DFT results

compound, space group, method, result
Mn2Sr3O7, I4/mmm, HSE06, electronic permittivity 5.67; refractive index 2.38; birefringence 0.096; reflectance below the gap 0.167; electronic polarisability 21.0 Å³ per formula unit
Mg3CuO4, Cmmm, HSE06, electronic permittivity 3.51; refractive index 1.87; birefringence 0.043; reflectance below the gap 0.092; electronic polarisability 8.15 Å³ per formula unit
YCrO4F, C2/m, r2SCAN, electronic permittivity 3.29; ionic permittivity 5.10; refractive index 1.82; birefringence 0.065; reflectance below the gap 0.084; electronic polarisability 10.8 Å³ per formula unit
BaB2S3O13, Pnma, r2SCAN, electronic permittivity 2.49; ionic permittivity 3.07; refractive index 1.58; birefringence 0.028; reflectance below the gap 0.050; electronic polarisability 19.0 Å³ per formula unit
MoRb2Se4, Pnma, r2SCAN and r2SCAN+rVV10, electronic permittivity 5.25; ionic permittivity 2.79; refractive index 2.29; birefringence 0.150; reflectance below the gap 0.154; electronic polarisability 32.0 Å³ per formula unit
Al3Ca3SbSi2O14, P321, HSE06, electronic permittivity 2.87; refractive index 1.69; birefringence 0.012; reflectance below the gap 0.066; electronic polarisability 25.1 Å³ per formula unit
FeBaF5, P21/c, r2SCAN+U and HSE06, electronic permittivity 2.35; ionic permittivity 5.88; refractive index 1.53; birefringence 0.042; reflectance below the gap 0.044; electronic polarisability 7.94 Å³ per formula unit
BaCuF4, Cmc21, r2SCAN and HSE06, electronic permittivity 2.44; ionic permittivity 8.48; refractive index 1.56; birefringence 0.043; reflectance below the gap 0.048; electronic polarisability 6.66 Å³ per formula unit